Computed values

## CeCr2CSi2 in P4/mmm, Si_C^0 defect, 24 atoms per supercell
DFT-r2SCAN results
density of states within about 0.4 eV of the Fermi energy: 1.058 states/eV per atom

## Mn2Co21B6 in Fm-3m, Zn_Co defect (3-fold site), 1 out of 21
DFT-HSE06 results
remark: doubtful: the cells may be in different spin or electronic states, so their differences needn't come from the stated change
density of states within about 0.4 eV of the Fermi energy: 0.228 states/eV per atom
spin polarization near the Fermi level: -20.29 %
net magnetic moment of the simulation cell (spin only): 42 μB

## Hf4ZnGaN2 in P-6m2, Cd substituting for Zn, 1 in 4
DFT-r2SCAN results
density of states within about 0.4 eV of the Fermi energy: 0.299 states/eV per atom

## Sr2Pt4CuAl3 in P-4m2, Vac_Al^0 defect (4-fold site), 30 atoms per supercell
DFT-PBEsol results
density of states within about 0.4 eV of the Fermi energy: 0.415 states/eV per atom

## Mg3In in P6_3/mmc, Sn_In defect, 1 out of 12
r²SCAN+rVV10 results
density of states within about 0.4 eV of the Fermi energy: 0.407 states/eV per atom

## Sc5Pd2Au in I4/mcm
DFT-r2SCAN results
density of states within about 0.4 eV of the Fermi energy: 1.033 states/eV per atom

## LaAuCu4 in F-43m, Pt_Au defect, 1 out of 4
vdW-DF-C09 results
density of states within about 0.4 eV of the Fermi energy: 0.467 states/eV per atom

## La12InSn3 in P4/mmm
DFT-PBEsol results
density of states within about 0.4 eV of the Fermi energy: 1.183 states/eV per atom

## La5Ge2Te in Fmmm
r²SCAN+D3(BJ)-ATM results
density of states within about 0.4 eV of the Fermi energy: 1.070 states/eV per atom

## Ca2LaAg2Al7 in R-3m
DFT-PBEsol results
density of states within about 0.4 eV of the Fermi energy: 0.411 states/eV per atom
energy relative to the composition-weighted average of Ca3Ag2Al7 and La3Ag2Al7 in their R-3m forms: 0.636 meV per atom

## Nb6C5N in P-31m, Vac_C^0 defect (site 1 of 3), 36 atoms per supercell
DFT-r2SCAN results
density of states within about 0.4 eV of the Fermi energy: 0.413 states/eV per atom

## CrMn2Pt in P4/mmm, Cu_Mn defect, Cu doping level: 6.25%
DFT-PBEsol results
remark: doubtful
density of states within about 0.4 eV of the Fermi energy: 0.914 states/eV per atom
spin polarization near the Fermi level: -28.09 %
net magnetic moment of the simulation cell (spin only): 13.86 μB
largest atomic spin magnetic moment: 2.480 μB

## Ta2Nb3CN4 in P-6m2, Se_N defect (next to 3 Nb and 3 Ta), 1 out of 16
DFT-HSE06 results
density of states within about 0.4 eV of the Fermi energy: 0.207 states/eV per atom

## TiMo3S5Se3 in P3m1
MS-B86bl results
density of states within about 0.4 eV of the Fermi energy: 0.129 states/eV per atom

## CsCl-type MnRh, Vac_Mn^0 defect, 32 atoms per supercell
DFT-r2SCAN results
density of states within about 0.4 eV of the Fermi energy: 0.835 states/eV per atom
spin polarization near the Fermi level: 59.89 %
net magnetic moment of the simulation cell (spin only): 60.21 μB
largest atomic spin magnetic moment: 3.591 μB

## Co2NiCuAl4 in Pmm2, Rh_Co defect (site 1 of 2), 1 out of 8
DFT-r2SCAN results
density of states within about 0.4 eV of the Fermi energy: 0.370 states/eV per atom